Calculated properties

1. MoS3SeTa (P3m1), neutral molybdenum vacancy defect (next to 3 S and 3 Se), 36 atoms per supercell: HSE06 electronic DOS in a window of about ±0.4 eV centered on the Fermi energy 0.396 states/eV per atom
2. S6TaW2 (Cm), neutral sulfur vacancy defect (site 2 of 6), 27 atoms per supercell: optB88-vdW electronic DOS in a window of about ±0.4 eV centered on the Fermi energy 0.339 states/eV per atom
3. AgGeSi2Sr2 (Fmmm), neutral antisite germanium on the silicon sublattice, 24 atoms per supercell: r2SCAN electronic DOS in a window of about ±0.4 eV centered on the Fermi energy 0.190 states/eV per atom
4. BRu (P-6m2), substitutional lead on the ruthenium site, substituted fraction x = 1/18: r2SCAN+SOC electronic DOS in a window of about ±0.4 eV centered on the Fermi energy 0.312 states/eV per atom
5. Al2As2B5N5 (R3m): GFN1-xTB (tight binding) electronic DOS in a window of about ±0.4 eV centered on the Fermi energy 0.092 states/eV per atom
6. Ta4V3 (P6/mmm), neutral antisite vanadium on the tantalum sublattice (14-fold site), 28 atoms per supercell: PBEsol electronic DOS in a window of about ±0.4 eV centered on the Fermi energy 1.064 states/eV per atom
7. BaMoO3 (P63/mmc), neutral oxygen vacancy defect (site 1 of 2), 40 atoms per supercell: optPBE-vdW electronic DOS in a window of about ±0.4 eV centered on the Fermi energy 0.450 states/eV per atom
8. Ge2Si8TaW4 (I4/mmm): LDA electronic DOS in a window of about ±0.4 eV centered on the Fermi energy 0.195 states/eV per atom
9. Al4CoNi2Pt (P4mm): r2SCAN electronic DOS in a window of about ±0.4 eV centered on the Fermi energy 0.393 states/eV per atom, spin polarisation of the electronic states near the Fermi level 6.15 %, largest local magnetic moment (spin contribution) 0.785 μB
10. Hf6Fe5Rh (C2/m), Zn substituting for Fe (site 2 of 3), 1 in 10: PBEsol electronic DOS in a window of about ±0.4 eV centered on the Fermi energy 0.642 states/eV per atom, spin polarisation of the electronic states near the Fermi level 24.83 %, M_tot per cell 1.939 μB, largest local magnetic moment (spin contribution) 0.433 μB
11. Cu9GeZn2 (P4/mmm), neutral antisite zinc on the germanium sublattice, 48 atoms per supercell: r2SCAN+D3(BJ)-ATM electronic DOS in a window of about ±0.4 eV centered on the Fermi energy 0.287 states/eV per atom
12. Ag2Au9Sn (P4/mmm), neutral antisite tin on the gold sublattice (site 3 of 4), 24 atoms per supercell: vdW-DF3-opt1 electronic DOS in a window of about ±0.4 eV centered on the Fermi energy 0.301 states/eV per atom
13. CGe2La2Ru2 (C2/m), substitutional sulfur on the carbon site, substituted fraction x = 1/4: r2SCAN+SOC electronic DOS in a window of about ±0.4 eV centered on the Fermi energy 0.505 states/eV per atom
14. A15 AuV3, substitutional yttrium on the gold site, substituted fraction x = 1/8: r2SCAN+D3(BJ) electronic DOS in a window of about ±0.4 eV centered on the Fermi energy 1.276 states/eV per atom
15. Ti3MoSi4 (Cmc21): r2SCAN electronic DOS in a window of about ±0.4 eV centered on the Fermi energy 0.556 states/eV per atom
16. CaCu6Mg6 (C2/m), substitutional manganese on the copper site (site 2 of 2), substituted fraction x = 1/12: HSEsol electronic DOS in a window of about ±0.4 eV centered on the Fermi energy 0.346 states/eV per atom, spin polarisation of the electronic states near the Fermi level -3.33 %, M_tot per cell 4.192 μB, largest local magnetic moment (spin contribution) 4.376 μB